When CdAlS2Cl (P2/m) (at 1.5 GPa) is calculated with r2SCAN meta-GGA, the hole mass (harmonic mean over directions) is 0.875 m_e.
When ScInN2 (P4/mmm) is calculated with DFT (PBE), the mean electron effective mass is 0.09 electron masses.
We ran MACE-MPA-0 (machine-learned potential) on SnGeSi2O8 (#143) (biaxially strained by +1.6% in the (0001) plane) and found that its energy relative to the unstrained cell is 1.701 meV/atom and its mean in-plane stress, positive in tension is 0.924 GPa.
When InF3 (indium fluoride) (#221) (ε_biax = -3% in the (110) plane, all other strains zero) is calculated with DFT-LDA, the mean electron effective mass is 0.42 electron masses.
When a 2D form of ZrVAs2Cl2 is calculated with revPBE, the theoretical band gap is 0.00 eV.
We ran r2SCAN meta-GGA on bcc W and found that its bulk modulus is 320 GPa. In the lab, it shows a bulk modulus of 324 GPa.
When WMo3S7Se (#156) (under uniaxial strain of -1.5% in the [1-100] direction) is calculated with PBE+D3(BJ), the energy relative to the unstrained cell is 2.897 meV/atom and the uniaxial stress, positive in tension is -3.408 GPa.
When ordered Al0.75Ga0.25P (#215) is calculated with DFT (PBE), the hole mass (harmonic mean over directions) is 0.312 m_e.
When SrAl2HfO6 (strontium aluminum hafnium oxide) (#44) (biaxially strained by +2% in the (100) plane) is calculated with DFT (PBE), the energy relative to the unstrained cell is 9.154 meV/atom and the mean in-plane stress, positive in tension is 6.973 GPa.
We ran GLLB-SC on In2GaP3 (indium gallium phosphide) (#8) (biaxially strained by -1.5% in the (001) plane) and found that its hole mass (harmonic mean over directions) is 0.230 m_e.
We ran DFT (PBEsol) on Ga2AlPAs2 (#156) and found that its formation energy is -0.39 eV per atom.
When intermetallic Cu3Ga (#47) is calculated with RPBE (remark: doubtful: it includes the strain energy of another functional's geometry), the formation energy is -0.01 eV per atom.